Simulation summary

| compound | system | theory | remark | result |
|---|---|---|---|---|
| hydroxylated α-cristobalite SiO2(101) (single silanols, 4.9 OH/nm²) | surface O atom (bonded to H and Si, and to In of the adsorbate; donating an H bond to O; 0.1 Å below the adsorbate-free surface's top heavy atom) beside the adsorbed product of the step O-InMe2* + NH3 → O-InMe(NH2)* + CH4 (earlier: InMe3 binds at O-H and loses Me as CH4), surface concentration Γ = 0.61 nm⁻² | PBEsol ΔSCF on r2SCAN+rVV10 geometries | its lab check passed, but had no case like this; the product may have lower forms | O 1s binding energy (referenced to the vacuum level of the adsorbate-free surface, calibrated to one measured line) 539.18 eV; E_B(O 1s) − E_B(substrate O 1s) 1.24 eV |
| initially bare Si(100), with buckled dimers (p(2×2)), then modified (added F: 5.1 per nm²) | recoil ejection of SiF from the surface, kick along the outward normal to the group SiF as a whole, which has 3 Si-Si bonds to the surface and whose Si lies 1.51 Å below the highest atom, 1.18 nm² cell at 0 K, one trajectory after a recoil of 8.243 eV | r2SCAN molecular dynamics | - | sphere-integrated magnetic moment on the SiF fragment after 9.11 fs 0.00 μB; sphere-integrated magnetic moment on the SiF fragment after 19.12 fs 0.00 μB; sphere-integrated magnetic moment on the SiF fragment after 31.21 fs 0.21 μB; sphere-integrated magnetic moment on the SiF fragment after 46.28 fs 0.10 μB; sphere-integrated magnetic moment on the SiF fragment after 62.44 fs 0.00 μB; sphere-integrated magnetic moment on the SiF fragment after 83.3 fs 0.00 μB |
| hydroxylated m-HfO2(001) (7.6 μ-OH per nm²) | band of the antisymmetric Hf-O stretch of O bonded to two Hf and Mo (mixed with the Hf-O stretch of O bonded to two Hf and Mo; antisymmetric Mo-O stretch of O bonded to two Hf and Mo; the lower in wavenumber of 2 such; one mode per cell) at the reacting site after the step O-H* + O-MoO2Cl* → (O)2MoO2* + HCl (earlier: MoO2Cl2 binds at O-H and loses Cl as HCl), 1.1 nm² surface cell | DFT (PBEsol) | not checked against measurements; the product may have lower forms; less sure, as it couples to atoms that were held; rough, from few k-points | IR intensity per cell summed over both in-plane directions 410 km/mol |
| adsorbed Nb 2-mer on O-modified Ru(0001) (2×2 adlayer, θ = 1/4, hcp threefold sites) | minimum-energy geometry found, adsorbate–surface reaction allowed | r2SCAN+rVV10 | it reacts with the surface, and a lower structure may well be missing; the slab's magnetism may be an artefact | minimum intra-cluster Nb-Nb bond length 3.04 angstrom; min. distance to a surface oxygen atom 1.80 angstrom; net Bader charge of the cluster 3.72 e; μ_spin(cluster), Hirshfeld 0.0 μB; E_adh, frozen free-cluster reference (positive = bound) 15.01 eV |